B1 Cu1 S2 (I-42d, no. 122) by strained cells' stresses (r2SCAN) => longitudinal modulus, as AMSET was given it 216 GPa
As2 Nd1 Pd4 (P42/mnm, no. 136) by DFT (r2SCAN) => formation energy -0.81 eV per atom
C3 Ga2 Zr5 (R-3m, no. 166), element: Ga by PBEsol, harmonic => lowest optical phonon at Γ (negative if imaginary) by PBEsol 61 cm⁻¹, highest phonon at Γ without the LO shift by PBEsol 600 cm⁻¹, lowest phonon among the waves that double the cell (negative if imaginary) by PBEsol 35 cm⁻¹, most imaginary phonon (negative, or 0 if there is none) by PBEsol 0 cm⁻¹, top of the phonon spectrum by PBEsol 631 cm⁻¹, mean phonon frequency by PBEsol 290 cm⁻¹
As1 Sr1 (P-62m, no. 189) by r2SCAN+rVV10 => density 4.42 g/cm³, energy above competing phases -23 meV/atom, cohesive energy 3.80 eV/atom
Ba2 Hf7 O16 (R-3, no. 148) by DFT (r2SCAN) => magnetic moment 0.00 μB per atom
BaZnO2 (barium zincate) (P3121, no. 152) by DFT (r2SCAN) => lattice thermal conductivity along a at 300 K by the Boltzmann equation in r2SCAN 2.72 W/(m K), lattice thermal conductivity along b at 300 K by the Boltzmann equation in r2SCAN 2.72 W/(m K), lattice thermal conductivity along c at 300 K by the Boltzmann equation in r2SCAN 3.15 W/(m K), free path beyond which half of the heat is carried at 300 K by the Boltzmann equation in r2SCAN 41.9 nm, mean lattice thermal conductivity with one isotope of each element at 300 K by the Boltzmann equation in r2SCAN 2.88 W/(m K), share of the heat-carrying phonons' scattering that is by four-phonon collisions at 300 K by the Boltzmann equation in r2SCAN 10.2 %
Ge1 Si1 Te3 (P21/c, no. 14) by r2SCAN+D4 => magnetic moment 0.00 μB per atom
B2 Ba2 Mg1 O6(0001) (R-3m, no. 166) by DFT (r2SCAN) => ionization energy 3.59 eV
hexagonal rhodium monoboride by DFT (PBEsol) => phonon-limited resistivity at 300 K along the best direction 5.63 μΩ cm, ratio of the highest to the lowest resistivity by direction 1.55, phonon-limited resistivity at 77 K by Ziman's formula 0.86 μΩ cm, rise of the phonon-limited resistivity with temperature at 300 K 0.412 % per K, Drude lifetime of the electrons at 300 K 28.7 fs, plasma energy in PBEsol 4.81 eV
MgBe2Te3 (Cmc21), temperature: 300 by DFT (r2SCAN) => lattice thermal conductivity along c at 300 K by the Boltzmann equation in r2SCAN 18.84 W/(m K)
As1 In1 Se1 Zn1 (R3m, no. 160) by strained cells' stresses (r2SCAN) => longitudinal modulus, as AMSET was given it 96 GPa
chalcopyrite zinc silicon arsenide by at 0 K, r2SCAN => largest clamped Pockels coefficient r 2.96 pm/V, largest clamped n³r over the permittivity along the field 8.54 pm/V, clamped n³r in the best direction 107.6 pm/V